Calculations on VFeSbO₆ [P4₂nm, #102] with r2SCANh yield a r²SCANh bandgap Eg of 2.37 eV and an Eg,dir − Eg (r2SCANh) of 0.00 eV. With r2SCANh, we obtain for fresnoite-type VBa₂Si₂O₈ a r²SCANh bandgap Eg of 3.30 eV and an Eg,dir − Eg (r2SCANh) of 0.00 eV. With r2SCANh, we obtain for Mo₃FeS₄ [P1̄, #2] a r²SCANh bandgap Eg of 1.00 eV and an Eg,dir − Eg (r2SCANh) of 0.08 eV. Experimentally, Bi2Fe4O9 (Pbam) has an optical gap of 2.13 eV (mullite-type, powder, direct transition, calcined above 873 K, diffuse reflectance). Calculations on Bi2Fe4O9 [Pbam] with r2SCANh yield a r²SCANh bandgap Eg of 3.02 eV and an Eg,dir − Eg (r2SCANh) of 0.00 eV. Calculations on CuGd₃O₆ [P1̄, #2] with r2SCANh yield a r²SCANh bandgap Eg of 1.77 eV and an Eg,dir − Eg (r2SCANh) of 0.34 eV.